DFT-r2SCAN predicts that a neutral Na-on-Sb antisite in NaSb2 (space group Fd-3m) (48-atom cell) (remark: doubtful) has an average DOS within approximately ±0.4 eV of the Fermi level of 0.212 states/eV per atom.
revPBE+D3 gives Ga₂CO (space group #8) an average DOS within approximately ±0.4 eV of the Fermi level of 0.106 states/eV per atom.
DFT (LDA) gives a neutral Ni vacancy in Co₂NiSi₆ (space group #12) (36-atom supercell) an average DOS within approximately ±0.4 eV of the Fermi level of 0.278 states/eV per atom.
r2SCAN+rVV10 gives rutile ruthenium dioxide an average DOS within approximately ±0.4 eV of the Fermi level of 0.569 states/eV per atom.
DFT-PBEsol gives a nanosheet of NbSe₂ (niobium diselenide) (biaxial strain ε∥ = +2.4%) (remark: doubtful) an average DOS within approximately ±0.4 eV of the Fermi level of 0.709 states/eV per atom.
vdW-DF-C09 gives a neutral N vacancy (site 4 of 5) in Ga6N5As (space group P3m1) (36-atom cell) an average DOS within approximately ±0.4 eV of the Fermi level of 0.171 states/eV per atom.
DFT-PBE gives the neutral H interstitial in PbGe (space group #216) (32-atom supercell) (remark: doubtful: the k-mesh, or the interpolation on it, may be too coarse) an average DOS within approximately ±0.4 eV of the Fermi level of 0.171 states/eV per atom.
DFT-r2SCAN predicts that a neutral Cu vacancy in Pd₃Cu (space group #139) (32-atom supercell) (remark: doubtful) has an average DOS within approximately ±0.4 eV of the Fermi level of 1.018 states/eV per atom.
TPSS gives Pd4Ni2Ge3 (space group Amm2) an average DOS within approximately ±0.4 eV of the Fermi level of 0.305 states/eV per atom.
DFT-PBE gives LaRu₃Si₂ (space group #191) an average DOS within approximately ±0.4 eV of the Fermi level of 0.835 states/eV per atom.
vdW-DF-C09 gives a neutral W-on-Ta antisite in TaWAl6 (space group P4/mmm) (32-atom cell) (remark: doubtful: the cells may differ in a second way, such as a distortion that only some of them made, so their differences needn't come from the stated change) an average DOS within approximately ±0.4 eV of the Fermi level of 0.373 states/eV per atom.
DFT (LDA) gives ordered Sn₀.₃₇₅Si₀.₁₂₅Ge₀.₅ (space group #215) an average DOS within approximately ±0.4 eV of the Fermi level of 0.042 states/eV per atom.